Simulation summary

- (2×1)-reconstructed Si(100) surface with each dimer atom capped by a single H, band of the Si-H stretch of SiH bonded to three Si (one mode per cell) at the reacting site before the step Si-H* + BCl3 → Si-BCl2* + HCl, cell area 1.2 nm²: r2SCAN+rVV10 (remark: not checked against measurements; this method's intensities are noisy on Si and Ge, and weak ones by twofold or more) IR intensity per cell from the dynamic dipole normal to the surface 17 km/mol
- (101) surface of α-cristobalite SiO₂ with 4.9 Q³ silanols/nm², band of the skeletal bend at CH bonded to two C and Ru (mixed with the antisymmetric Ru-C stretch of CH bonded to two C and Ru; the lower in wavenumber of 2 such; 2 modes per cell) at the reacting site after the step O-H* + RuCp2 → O-Ru(C5H5)* + CpH, cell area 1.6 nm²: DFT (PBEsol) (remark: not checked against measurements; the product may have lower forms) IR intensity per cell from the dynamic dipole normal to the surface 3.6 km/mol